Within r²SCAN, α-GaN is found to have a gallium–nitrogen distance for the 4 closest nitrogen neighbors of 1.95 angstrom and a Ga–N stretching force constant for the 4 nearest N neighbors of 8.2 eV/Å².

A surface Ga atom (bonded to 3 As, and to N of the adsorbate; 0.1 Å below the adsorbate-free surface's top heavy atom; one of 2 alike) beside the adsorbed product of the step Hf(NMe2)4 → Hf(NMe2)3* + NMe2* on bare GaAs(110) (coverage 0.74 per nm²) was studied in HSE06 ΔSCF on r2SCAN+rVV10 geometries (remark: its lab check passed, but had no case like this; its calibration, in a metal, may not carry over; the product may have lower forms), where its Ga 2p3/2 XPS binding energy referred to the vacuum level of the surface before adsorption and calibrated to a single measured peak equals 1121.62 eV.

Hydrogen interstitial migration in AlRh (Pm-3m) (ignoring quantum-mechanical tunneling) was studied in RPBE + harmonic transition-state theory on rescaled r2SCAN geometries and vibrations (remark: not checked against measurements), where its base-10 logarithm of the diffusivity D (m²/s) at 100 °C equals -11.5, its base-10 logarithm of the diffusivity D (m²/s) at 400 °C equals -9.3, its base-10 logarithm of the diffusivity D (m²/s) at 800 °C equals -8.3, its activation energy for diffusion from the Arrhenius slope at 400 °C equals 0.36 eV and its log₁₀[D₀/(m² s⁻¹)] at 400 °C equals -6.6.

The reaction [C2H3O2]* + HfCp2Cl2 → Cl* + [C2H3O2]Hf(C5H5)2Cl* (HfCp2Cl2 = dichlorobis(cyclopentadienyl)hafnium) at a full inhibitor layer of acetic acid (bound by AcOH → C2H3O2* + ½ H2; 6.7 per nm²) on bare Cu(111) (1.48 nm² cell) was studied in r2SCAN+rVV10 (remark: not checked against measurements; a surface atom is drawn up, over an unknown barrier), where its energy of the adsorbed products relative to the separated reactants equals 0.71 eV.

the gas-phase protolysis TiBr4 + N2H4 → Ti(NH2NH)Br3 + HBr was studied in ωB97X-D3(BJ), where its reaction entropy ΔSr (298 K, 1 bar) equals -0.4 J/(mol K) and its change in zero-point energy on reaction equals -12.7 kJ/mol.

The reaction Si-H + NH3 → Si-NH2 + H2 of one molecule with one Si-H bond in a-SiC:H (42 at.% H, Si40C44H60) (at one 1.48 Å bond picked as typical, with the attacked Si bonded to 1 H, 1 C and 2 Si, and the leaving H to 1 Si) was studied in transition-state theory on r2SCAN+rVV10 (remark: not checked against measurements; the glass is a bond-switching model; a higher saddle may lie on the way; no tunnelling or back reaction), where its lg A at 25 °C (prefactor A in s⁻¹, incl. ZPVE contribution) equals 12.8, its base-10 logarithm of the unimolecular rate constant in s⁻¹ for reaction of the pre-reactive complex at 400 °C equals -6.4, its log10 of the number of reactions per bond per second at 400 °C when equilibrated with the gas at 1 bar equals -12.2, its lg A at 400 °C (prefactor A in s⁻¹, incl. ZPVE contribution) equals 11.9, its base-10 logarithm of the unimolecular rate constant in s⁻¹ for reaction of the pre-reactive complex at 900 °C equals 1.1 and its log10 of the number of reactions per bond per second at 900 °C when equilibrated with the gas at 1 bar equals -4.9.

Within CCSD(T)//ωB97X-D3(BJ), the gas-phase EI fragmentation pathway CrF3 + e⁻ → CrF2 + F⁺ + 2e⁻ (remark: not checked against measurements) is found to have a thermodynamic energy threshold E_thr at 0 K of 22.02 eV.

Within r2SCAN-D4//ωB97X-D3(BJ), the gas-phase ion-pair formation e⁻ + ZnEtI → ZnI⁻ + C2H5⁺ + e⁻ (remark: not checked against measurements) is found to have a thermodynamic energy threshold E_thr at 0 K of 8.67 eV.